Calculated properties

rev-vdW-DF2 run on AlPGeS in P3m1 finished: formation energy per atom = -0.52 eV atom⁻¹
r²SCAN run on EuAuTeF in P4/nmm finished: formation energy per atom = -1.98 eV atom⁻¹